Calculated properties

OH-terminated amorphous SiO₂ (4.1 OH nm⁻²), reaction O-H* + Hf(MeCp)2Me(OMe) → O-Hf(MeCp)2(OMe)* + CH4 (Hf(MeCp)2Me(OMe) = methoxo(methyl)bis(methylcyclopentadienyl)hafnium) at a full inhibitor layer of acetic acid (bound by AcOH + OH* → C2H3O2* + H2O; 3.4 per nm²), A = 1.45 nm², P = 10 Pa | transition-state theory on optB88-vdW//r2SCAN+rVV10 (remark: not checked against measurements; a spectator ligand has slipped on or left its metal; one patch of a glass that a learned potential made; the slab has a lower form; with estimated vibrations) | log10 of the reverse rate constant in s⁻¹ (250 °C): -5.4
substitutional Ga atom in the top layer of Mo(110) | BEEF-vdW on rescaled rev-vdW-DF2 geometries (remark: the same calculation in rev-vdW-DF2 missed its lab check on pure metals) | substitution energy (Ga taken from gaseous GaH3 minus 3/2 H2, Mo returned to solid Mo): -2.66 eV | segregation energy (from the like site 4.4 Å deep, negative if this site is favored): -1.23 eV
a-InGaZnO₄, Ga atom (neighbours O at 1.81, 1.84, 1.85 and 1.90 Å; nearest metal Zn at 3.05 Å; 3.14 Å from the defect) at interstitial H (charge 0; as H on metal; nearest metals Zn at 1.7 Å, In at 2.2 Å, Ga at 2.7 Å, Ga at 3.1 Å and Ga at 3.2 Å) | HSE06 on r2SCAN geometries (remark: a learned potential made the glass; the structure isn't a minimum in HSE06; this form is never the stable one in HSE06) | net s spin on the atom (in its PAW sphere): -0.002 electrons | net p spin on the atom (in its PAW sphere): -0.003 electrons | net d spin on the atom (in its PAW sphere): 0.001 electrons
bare W(110), reaction Mo(PhEt)2 → C16H19Mo* + H* (by C-H scission; Mo(PhEt)2 = bis(ethylbenzene)molybdenum) at a full inhibitor layer of acetylacetone (enol) (bound by Hacac → C5H7O2* + ½ H2; 2.7 per nm²), 1.48 nm² cell | r2SCAN+rVV10 (remark: an unconfirmed saddle) | Bader charge of the reacting W atom at the transition state: 0.31 e | Bader charge of the reacting C atom at the transition state: -0.21 e | Bader charge of the reacting H atom at the transition state: -0.21 e
β-trisilicon tetranitride (space group #176), H in an interstitial position, atoms exchanged with reservoirs of the pure elements | hybrid DFT (HSE06) (remark: a lower state may be missing; not checked against measurements) | formation energy with Fermi level in mid gap: 1.48 eV | most stable charge with Fermi level in mid gap: 1 e | formation energy with Fermi level at valence band top (charge +1): -1.41 eV | formation energy with Fermi level at valence band top (charge -1): 5.23 eV
adsorbate-free Ir (111) facet, Cl atom (in BCl2; bonded to B) of reacted BCl3 (split into BCl2 (on Ir) and Cl (on Ir)), adsorption density 0.98 nm⁻² | r2SCAN on r2SCAN+rVV10 geometries (remark: other products may be lower) | Bader charge of Cl (ground state): -0.71 e | Bader charge of Cl (with the core hole, counting its charge): -0.04 e | adsorbate's gain of Bader electrons with the core hole (which overstates the charge transfer): 0.71
Ru(0001) + 23.8 F/nm² (adsorbed on the bare surface), periodic surface cell, 0.76 nm² in area | r2SCAN+rVV10 (remark: a rebuilt layer, which a real surface needn't reach; from a provisional projection) | mean ICOHP of the intact back bonds to Ru before the modification (surface Ru bonded to 1 F of the added atoms): -1.54 eV | mean ICOHP of the intact back bonds to Ru after the modification (surface Ru bonded to 1 F of the added atoms): -1.60 eV
gas-phase reaction Ru(C2Me2)(CO)4 → Ru(CO)4 + butyne, C2Me2: 2-butyne, butyne: 2-butyne | a collision-limit estimate on PBE0-D3(BJ) (remark: not checked against measurements) | log10 of an upper bound on the high-pressure rate constant in s⁻¹ (200 °C): 6.7 | log10 of an upper bound on the high-pressure rate constant in s⁻¹ (300 °C): 8.8 | log10 of an upper bound on the high-pressure rate constant in s⁻¹ (400 °C): 10.3
zinc blende ZnSe (space group #216), substitutional B on the Zn site, q = +1, defect density 1×10²⁰ cm⁻³, without phonon-carrier scattering | r2SCAN + T-matrix and Boltzmann transport (remark: this method missed its lab check on dopants that give free carriers; the defect's scattering is probably a little low) | reduction of the lattice thermal conductivity at 300 K: 21 % | added thermal resistivity at 300 K: 15 m K/kW
wurtzite GaN with Ca on 16.7% of the cation sites and Hf on 16.7% of the cation sites, (0001) film at +2% biaxial strain, one quasi-random Ga32Ca8Hf8N48 cell, single domain | DFT-PBEsol (remark: not checked against measurements) | piezoelectric constant e33: 1.92 C/m² | piezoelectric constant e31: -0.37 C/m² | piezoelectric constant e15: -0.17 C/m² | piezoelectric constant e31,f of a clamped film: -1.44 C/m²
gaseous Hf(SiMe3)(OMe)3, name: trimethoxo(trimethylsilyl)hafnium | ωB97X-D3(BJ) | Hf-Si distance: 2.719 Å | Hf-O distance (center to ligand): 1.924 Å | O-Hf-O angle: 115 degrees | smallest O-Hf-Si angle: 103 degrees | largest O-Hf-Si angle: 104 degrees
MoF₆* + Si* → MoF₅* + SiF* on Si-terminated tetragonal MoSi₂(112) | r2SCAN+rVV10//rev-vdW-DF2 (remark: the same calculation in rev-vdW-DF2 missed its lab check; the surface itself rearranges; a lower path, on which other bonds change too, may exist; only an estimate, as no saddle converged) | activation barrier from the separately adsorbed reactants: 2.71 eV